formula	system	functional	E_strain [meV atom⁻¹]	longitudinal stress in uniaxial tension (+) or compression (−) [GPa]
pyrite-type lead dioxide	under uniaxial strain of +4.5% in the [001] direction	MACE-MPA-0 (machine-learned potential)	12.10	6.376